Calculated properties

r2SCAN+rVV10 predicts that an S atom (bonded to H and C, and to Zr of the surface; donating an H bond to O) of intact adsorbed HexSH on hydroxylated monoclinic ZrO2(-111) surface (4.5 bridging OH/nm²) (0.75 nm⁻² coverage) (remark: at best metastable, as a reacted form is lower) has a d_S-H of 1.35 angstrom, a d_S-C of 1.83 angstrom, an adsorbate–surface S–Zr bond length of 2.91 angstrom, a d(H···O) of the donated H-bond of 2.26 angstrom and a Δz above the uppermost heavy atom of the adsorbate-free surface of 1.3 angstrom.